First-principles data

* Mg and Sn co-doped wurtzite GaN (16.7% and 16.7% of cation sites, respectively), cell and ions relaxed to zero stress, single Ga₃₂Mg₈Sn₈N₄₈ SQS cell: r²SCAN+rVV10 effective coordination of N atoms 3.9, mean bond distance of N to its bonded neighbours 1.984 Å
* wurtzite AlN with Mg on 25% of the cation sites and Hf on 25% of the cation sites, with the dopants filling adjacent basal planes in turn, stress-free, Al24Mg12Hf12N48 cell: r²SCAN+rVV10 effective coordination of N atoms 3.9, mean bond distance of N to its bonded neighbours 1.979 Å